Computed values

| compound | symmetry | system | functional | remark | result | experiment |
|---|---|---|---|---|---|---|
| Rb3ScBr6 | R-3 | - | HSE | - | theoretical smallest direct gap 4.949 eV | - |
| BaPdSiGe₂ | I4mm | - | r²SCAN | - | formation energy -0.6 eV/atom | - |
| BeCdSe₂ | Cm | pressurized to 1 GPa | LDA+U | - | volume 21 Å³/atom | - |
| ordered Sc₀.₇₅Ga₀.₂₅N | Pmmm | - | mBJ | - | theoretical band gap 1.5 eV | - |
| ordered Ge₀.₂₅Si₀.₇₅ | C2/m | - | PET-OMat-S (machine-learned potential) | - | mean lattice thermal conductivity at 300 K 52.78 W/(m K); mean lattice thermal conductivity at 300 K with a single isotope of each element 58.63 W/(m K) | Ge0.25Si0.75 (alloy, amorphous): thermal conductivity 0.76 W/(m K) (298 K, cross-plane, sputtered film) |
| ordered GeSSe₀.₅Te₀.₅ | P3m1 | - | LDA | - | density of states within about 0.2 eV of the Fermi level 0.402 states/eV per atom | - |
| orthorhombic copper metagermanate | - | under biaxial strain of +1% in the (001) plane, other dimensions fixed | r2SCAN+rVV10 | not the ground state | largest spin moment on one atom 0.688 μB | - |
| Ba₂TiTaO₆ | P4/mmm | lattice fixed to that of Ba₂AlTaO₆ | SCAN+rVV10 | - | density of states within about 0.2 eV of the Fermi level 0.204 states/eV per atom | - |